First-principles data

HLE17 gives CsCdIrCl6 (P312, trigonal) (on the lattice of CsMgIrCl6) (remark: doubtful) a hole mass (harmonic mean over directions) of 3.963 m_e. mBJ gives CaBi2O6 (P-31m, trigonal) (-1% biaxial strain in the (10-10) plane) a hole mass (harmonic mean over directions) of 4.902 m_e. LAK predicts that Al3ScO6 (R-3, rhombohedral) (remark: doubtful) has a hole mass (harmonic mean over directions) of 3.478 m_e. GGA-PBEsol predicts that Sc3Ga2Al3As8 (Cmm2) has a hole mass (harmonic mean over directions) of 1.273 m_e. GGA-PBEsol gives BaSrZrS4 (I4mm, tetragonal) a hole mass (harmonic mean over directions) of 0.816 m_e. GGA-PBEsol gives SrHfF6 (R-3, rhombohedral) (remark: doubtful) a hole mass (harmonic mean over directions) of 6.136 m_e. r²SCAN gives Cd5HgSTe5 (Pmm2, orthorhombic) a hole mass (harmonic mean over directions) of 0.183 m_e and a median energy of the optical transitions of 4.373 eV. r²SCAN predicts that ScInO3 (P2/m, monoclinic) (remark: doubtful) has a hole mass (harmonic mean over directions) of 2.506 m_e.